DFT results

| crystal | system | method | remark | binding energy (positive if bound) relative to interstitial H 8.6 Å into the Si0.75Ge0.25 (Fermi level at the VBM of Si0.75Ge0.25) [eV] | binding energy (positive if bound) relative to interstitial H 8.6 Å into the Si0.75Ge0.25 (Fermi level at mid-gap of Si0.75Ge0.25) [eV] | binding energy (positive if bound) relative to interstitial H 8.6 Å into the Si0.75Ge0.25 (Fermi level at the CBM of Si0.75Ge0.25) [eV] |
|---|---|---|---|---|---|---|
| Ge dangling bond (backed by three Si) with added H near the interface of SiO2 on relaxed Si0.75Ge0.25(001) | 0.6 angstroms inside the Si₀.₇₅Ge₀.₂₅ from interface 2 | r²SCAN | one site in one model; a lower structure may be missing; the same calculation in HSE06 missed its lab check | 2.02 | 2.33 | 1.79 |